Crystal, Symmetry, Theory, Offset of the lowest direct gap above the band gap computed with DD-r²SCANH [eV]
Sr9Cu2Zn4O14, C2/m, DD-r2SCANH with spin-orbit coupling, 0.13
Ba2SrTi3O9, Cmm2, DD-r2SCANH with spin-orbit coupling, 0.30
Y4Ga4O11, P1, DD-r2SCANH with spin-orbit coupling, 0.27
tetragonal YAgTe2, P-421m, DD-r2SCANH with spin-orbit coupling, 0.03
cubic K2Pb2O3, I213, DD-r2SCANH with spin-orbit coupling, 0.02
orthorhombic Mg2AlAsN4, Pmn21, DD-r2SCANH with spin-orbit coupling, 0.02
scheelite-type BiAsO4, -, DD-r2SCANH with spin-orbit coupling, 0.13
orthorhombic BaCuScS3, Cmcm, DD-r2SCANH with spin-orbit coupling, 0.20